Simulation summary

| Compound | Symmetry | Theory | Atomic volume [A^3/atom] |
|---|---|---|---|
| SrHN | #107 | DFT (LDA) | 13.5 |
| ordered Mg0.2Cd0.6Hg0.2O | #1 | DFT-PBEsol | 15.4 |